DFT results

* rhombohedral Ba2PtGa [R3m, #160]: TM (remark: doubtful) mean Fermi velocity ⟨vF⟩ 2.386 10⁵ m/s
* hexagonal YIr [P6_3/mmc, #194], same cell size and shape as LaIr: r²SCAN mean Fermi velocity ⟨vF⟩ 3.005 10⁵ m/s
* monoclinic Ru2RhCo [P2/m, #10]: r²SCAN mean Fermi velocity ⟨vF⟩ 4.630 10⁵ m/s, Drude ħω_p (rms average over x, y and z) 8.336 eV, directionally averaged resistivity–mean free path product 4.291 10⁻¹⁶ Ω m²
* Pd2PtSn [P4/mmm], -1.5% biaxial strain in the (001) plane: vdW-DF2 mean Fermi velocity ⟨vF⟩ 2.046 10⁵ m/s, E_strained − E_unstrained 3.995 meV atom⁻¹, mean in-plane stress σ∥ (positive = tensile) -2.384 GPa
* TiTaWAl [F-43m]: AM05 mean Fermi velocity ⟨vF⟩ 1.935 10⁵ m/s
* orthorhombic LaSc3 [Cmmm, #65]: PBEsol (remark: doubtful) mean Fermi velocity ⟨vF⟩ 2.011 10⁵ m/s
* trigonal CuAg [P-3m1, #164]: r²SCAN (remark: doubtful) mean Fermi velocity ⟨vF⟩ 12.15 10⁵ m/s
* orthorhombic CuSe [Pmmn, #59], same cell size and shape as CuTe: rVV10 (remark: doubtful) mean Fermi velocity ⟨vF⟩ 3.818 10⁵ m/s
* L21 YAu2In: r²SCAN (remark: doubtful) mean Fermi velocity ⟨vF⟩ 8.757 10⁵ m/s
* tetragonal SrHfAu2 [P4/mmm, #123]: HSE06 (remark: doubtful) mean Fermi velocity ⟨vF⟩ 5.267 10⁵ m/s
* tetragonal ZrS [P4/nmm, #129], ε_biax = -1.6% in the (110) plane: rSCAN (remark: doubtful) mean Fermi velocity ⟨vF⟩ 5.009 10⁵ m/s
* cubic La3Al [Pm-3m, #221]: PBEsol (remark: doubtful) mean Fermi velocity ⟨vF⟩ 3.055 10⁵ m/s